Simulation summary

Calculations on the (11-20) facet of CdHgS2 (cadmium mercury sulfide) [P3m1, trigonal] (8.3 Å film) with HSE yield a calculated min. direct gap of 2.325 eV. With MACE-MPA-0 (machine-learned potential), we obtain for RuCoSi2 (ruthenium cobalt silicide) [P4/mmm, tetragonal] a minimum optical phonon frequency ω_min at the Γ point (imaginary modes negative) of 121.2 1/cm. With PW91, we obtain for NaLaTi2O6 (sodium lanthanum titanium oxide) [Cmmm, orthorhombic] a calculated energy band gap of 1.57 eV. With r²SCAN, we obtain for the (11-20) surface of Ti3NbCN3 [R3m] (4.5 Å film) (remark: doubtful: it includes the strain energy of another functional's geometry) a surface energy γ of 3.14 J/m².